Computed values

- Ba2PbSnO6 (P4/mmm), +0.75% uniaxial strain along [100]: GGA-PBEsol (remark: doubtful) DOS within ~0.2 eV of E_F 0.051 states/eV per atom
- tetragonal CrFePd6 (I4mm): DFT-LDA (remark: doubtful: the run may have ended in a false, metastable or unconverged electronic or spin state) DOS within ~0.2 eV of E_F 1.756 states/eV per atom, spin polarization near E_F 23.18 %, maximum local spin moment 2.428 Bohr magnetons
- Li3Zn (Fm-3m), on the lattice of Li3Au: PW91 DOS within ~0.2 eV of E_F 0.451 states/eV per atom, average Fermi velocity 7.455 10⁵ m/s, shear modulus (VRH average) 9.88 GPa, polycrystalline Young's modulus (Hill) 26.61 GPa, second-order elastic constant C11 31.90 GPa, second-order elastic constant C12 27.19 GPa
- GaHgSSe, isolated sheet: GGA-PBEsol DOS within ~0.2 eV of E_F 0.368 states/eV per atom
- hexagonal MoS4V (P-6m2), ε_biax = +1% in the (0001) plane: GGA-PBEsol DOS within ~0.2 eV of E_F 0.358 states/eV per atom, spin polarization near E_F -34.78 %, maximum local spin moment 0.741 Bohr magnetons
- trigonal GaGe2SbTe5 (P3m1), ε_biax = +1% in the (0001) plane: vdW-DF-C09 (remark: doubtful) DOS within ~0.2 eV of E_F 0.238 states/eV per atom
- monoclinic PdPtSi4Ti2 (Pm), +1% strain applied along the [010] axis: r²SCAN DOS within ~0.2 eV of E_F 0.380 states/eV per atom, strain energy 0.405 meV atom⁻¹, tension-positive uniaxial stress 0.966 GPa
- CuGeO2 (P4/nmm), at 7.5 GPa: GGA-PBE DOS within ~0.2 eV of E_F 0.360 states/eV per atom
- trigonal GeSn (P3m1), ε_biax = -1.2% in the (0001) plane: GGA-PBEsol DOS within ~0.2 eV of E_F 0.133 states/eV per atom, strain energy 3.102 meV atom⁻¹, mean biaxial stress (tension positive) -1.247 GPa
- monoclinic selenium (C2/m), at 4.5 GPa: r²SCAN (remark: doubtful) DOS within ~0.2 eV of E_F 0.142 states/eV per atom
- tetragonal O6RuSr2Zr (I4/m), ε_biax = -0.8% in the (100) plane: GGA-PBEsol DOS within ~0.2 eV of E_F 0.269 states/eV per atom, spin polarization near E_F -94.88 %, maximum local spin moment 1.401 Bohr magnetons
- tetragonal N5NbTi4 (I4/mmm), in the unit cell of Hf4NbN5: GGA-PBEsol (remark: doubtful) DOS within ~0.2 eV of E_F 0.525 states/eV per atom
- tetragonal Ni6SbSe2 (I4mm): r²SCAN DOS within ~0.2 eV of E_F 0.721 states/eV per atom
- AlB2-type hafnium diboride: vdW-DF-cx DOS within ~0.2 eV of E_F 0.100 states/eV per atom
- L21 CuRh2Sn, (001) in-plane biaxial strain of +3.6%, no out-of-plane cell relaxation: GGA-PBE DOS within ~0.2 eV of E_F 0.425 states/eV per atom, average Fermi velocity 4.831 10⁵ m/s, strain energy 40.86 meV atom⁻¹, mean biaxial stress (tension positive) 11.23 GPa
- Ti3Hf2C2N3 (Imm2), +1% biaxial strain in the (001) plane: r²SCAN DOS within ~0.2 eV of E_F 0.329 states/eV per atom, strain energy 3.779 meV atom⁻¹, mean biaxial stress (tension positive) 5.867 GPa